Task: estimate the r2SCAN on HSE06 geometries result for Hf-site Lu neighboring Hf-site Nb (Lu_Hf–Nb_Hf) in baddeleyite-type HfO2 (charge -1, spin 1/2, about C1 symmetry, nucleus: Lu with 7 O at 2.15 to 2.34 Å, part of the defect, 3.29 Å from the atom with the most spin) (remark: the isotropic part lacks core polarization).
Answer: isotropic ¹⁷⁵Lu hyperfine coupling a 13.2 MHz and anisotropic ¹⁷⁵Lu hyperfine constant b (A∥ = a + 2b) 0.64 MHz